Calculated properties

According to rev-vdW-DF2, Al(dmap)(CH3) adsorbed on Al-terminated Ni2Al3(10-11) (dmap: 1-dimethylamino-2-propoxide) has an Al-N bond length of the adsorbed species of 2.10 Å and a d_max(C-N) within the adsorbate of 1.49 Å.